DFT results

## amorphous SiO2 with 4.1 OH/nm², reaction [CH3O3S]* + Ru(tmm)(CO)3 → [CH3O3S]Ru(tmm)(CO)2* + CO (Ru(tmm)(CO)3 = tricarbonyl(trimethylenemethane)ruthenium) at a full inhibitor layer of methanesulfonic acid (bound by MeSO3H + OH* → CH3SO3* + H2O; 3.4 per nm²), less one molecule per cell,, 1.45 nm² of surface per supercell
ωB97M-V//r2SCAN+rVV10 results
remark: not checked against measurements; an unconfirmed saddle; one patch of a glass that a learned potential made; the slab has a lower form
ΔE‡ relative to the separated reactants: 1.01 eV
barrier height measured from the adsorbed state: 1.88 eV